DFT results

With r²SCAN+rVV10, we obtain for In_5 on α-Al2O3(0001) with 15.3 μ-OH per nm² (hydroxylated surface) (most stable horizontal arrangement) (remark: the flat form isn't level) a minimum intra-cluster In-In bond length of 2.85 Å, a closest contact with a surface O atom of 2.46 Å, a sum of the Bader charges of the cluster atoms of 0.23 e, a Hirshfeld net spin population N↑ − N↓ of the cluster of 0.9 Bohr magnetons and a cluster–support adhesion energy, E_adh (gas-phase cluster fixed in the adsorbed geometry as reference, positive for binding) of 2.01 eV. With r²SCAN+rVV10, we obtain for a 6-atom In cluster on α-cristobalite SiO2(101) with 4.9 single silanols per nm² (lowest flat-lying form) (remark: the flat form isn't level) a minimum intra-cluster In-In bond length of 2.80 Å, a closest contact with a surface O atom of 2.54 Å, a sum of the Bader charges of the cluster atoms of 0.27 e, a Hirshfeld net spin population N↑ − N↓ of the cluster of 0.0 Bohr magnetons and a cluster–support adhesion energy, E_adh (gas-phase cluster fixed in the adsorbed geometry as reference, positive for binding) of 1.22 eV. With r²SCAN+rVV10, we obtain for In5/Mo(110) (most stable horizontal arrangement) a minimum intra-cluster In-In bond length of 2.93 Å, a closest contact with a surface Mo atom of 2.78 Å, a sum of the Bader charges of the cluster atoms of -0.13 e, a Hirshfeld net spin population N↑ − N↓ of the cluster of 0.0 Bohr magnetons and a cluster–support adhesion energy, E_adh (gas-phase cluster fixed in the adsorbed geometry as reference, positive for binding) of 11.04 eV.